Computed values

* Ba2S6ScTa (P2_1/c): DFT-HSE06 calculated minimum vertical gap between the valence and conduction bands 1.58 eV, calculated SOC-corrected band gap 1.48 eV, calculated smallest direct gap including spin–orbit coupling (SOC) 1.48 eV
* Cl6GeKSc (P-31c): DFT-HSE06 calculated minimum vertical gap between the valence and conduction bands 4.39 eV, calculated SOC-corrected band gap 4.39 eV
* Ge2MnNaO6 (C2/c): DFT-HSE06 calculated minimum vertical gap between the valence and conduction bands 2.74 eV
* Ba10Cl4FN5 (R-3m): DFT-HSE06 calculated minimum vertical gap between the valence and conduction bands 1.86 eV, calculated SOC-corrected band gap 1.85 eV
* Ca6N5Ni (P6_3/mcm): DFT-HSE06 calculated minimum vertical gap between the valence and conduction bands 1.49 eV
* CeAg2Cl8 (C2/c): r2SCAN+rVV10 calculated minimum vertical gap between the valence and conduction bands 0.54 eV
* Rb4AgAuP2 (C2/m): DFT-HSE06 calculated minimum vertical gap between the valence and conduction bands 1.61 eV, calculated SOC-corrected band gap 1.57 eV, calculated smallest direct gap including spin–orbit coupling (SOC) 1.57 eV
* F3MoO3Tl3 (R3): DFT-HSE06 calculated minimum vertical gap between the valence and conduction bands 4.20 eV, calculated SOC-corrected band gap 3.89 eV, calculated smallest direct gap including spin–orbit coupling (SOC) 4.02 eV
* ordered Cs0.2Rb0.8I (Immm): r2SCAN+rVV10 calculated minimum vertical gap between the valence and conduction bands 4.41 eV, calculated SOC-corrected band gap 4.10 eV
* AgO8S2Sr (P-1): DFT-r2SCAN calculated minimum vertical gap between the valence and conduction bands 0.87 eV
* Ge3AsP2 (C2/m): DFT-HSE06 calculated minimum vertical gap between the valence and conduction bands 1.24 eV, calculated SOC-corrected band gap 1.08 eV
* BiGaPd2Ti2 (I-42d): DFT-HSE06 calculated minimum vertical gap between the valence and conduction bands 0.69 eV, calculated SOC-corrected band gap 0.67 eV, calculated smallest direct gap including spin–orbit coupling (SOC) 0.67 eV
* B6H3LuO12 (R3c): DFT-HSE06 calculated minimum vertical gap between the valence and conduction bands 7.94 eV, calculated SOC-corrected band gap 7.90 eV
* Li2PdSe2 (Cmc21): DFT-HSE06 calculated minimum vertical gap between the valence and conduction bands 1.96 eV, calculated SOC-corrected band gap 1.34 eV
* Na2Pb3Se6U (C2/m): DFT-HSE06 calculated minimum vertical gap between the valence and conduction bands 2.14 eV
* TlBa2MnCl8 (P-1): r2SCAN+U+rVV10 calculated minimum vertical gap between the valence and conduction bands 0.96 eV, calculated SOC-corrected band gap 0.93 eV